Cs4SrI6 (cesium strontium iodide) (R-3c)
functional: r²SCAN+rVV10
mean on site force constant (Cs): 23 N/m
mean on site force constant (Sr): 69 N/m
mean on site force constant (I): 30 N/m

CuBSe2 (Pna21)
functional: r2SCAN
mean on site force constant (Cu): 84 N/m
mean on site force constant (B): 182 N/m
mean on site force constant (Se): 200 N/m

TlClO4 (Pnma)
functional: r2SCAN
mean on site force constant (Tl): 26 N/m
mean on site force constant (Cl): 1269 N/m
mean on site force constant (O): 332 N/m

K2SiAs2 (Ibam)
functional: r²SCAN+rVV10
mean on site force constant (K): 29 N/m
mean on site force constant (Si): 198 N/m
mean on site force constant (As): 120 N/m

ZnVSiO5 (P-1)
functional: r²SCAN+U
mean on site force constant (Zn): 159 N/m
mean on site force constant (V): 383 N/m
mean on site force constant (Si): 689 N/m
mean on site force constant (O): 289 N/m

SrWF6 (strontium tungsten fluoride) (P-1)
functional: r²SCAN+U
mean on site force constant (Sr): 108 N/m
mean on site force constant (W): 616 N/m
mean on site force constant (F): 131 N/m

CaY2Te4 (P2/m)
functional: r²SCAN+rVV10
mean on site force constant (Ca): 64 N/m
mean on site force constant (Y): 102 N/m
mean on site force constant (Te): 82 N/m

BaCu2SiSeS3 (P1)
functional: r2SCAN
mean on site force constant (Ba): 63 N/m
mean on site force constant (Cu): 69 N/m
mean on site force constant (Si): 276 N/m
mean on site force constant (Se): 131 N/m
mean on site force constant (S): 151 N/m

NaNi(SO4)F (C2/c)
functional: r²SCAN+U
mean on site force constant (Na): 55 N/m
mean on site force constant (Ni): 220 N/m
mean on site force constant (S): 1215 N/m
mean on site force constant (O): 358 N/m
mean on site force constant (F): 158 N/m

InGaS2 (indium gallium sulfide) (I4/mcm)
functional: r2SCAN
mean on site force constant (In): 57 N/m
mean on site force constant (Ga): 190 N/m
mean on site force constant (S): 128 N/m

AgPd2(PO4)2 (Fddd)
functional: r2SCAN
mean on site force constant (Ag): 104 N/m
mean on site force constant (Pd): 340 N/m
mean on site force constant (P): 857 N/m
mean on site force constant (O): 325 N/m

Ca3CoIrO6 (calcium cobalt iridium oxide) (C2/c)
functional: r²SCAN+U
mean on site force constant (Ca): 114 N/m
mean on site force constant (Co): 133 N/m
mean on site force constant (Ir): 679 N/m
mean on site force constant (O): 175 N/m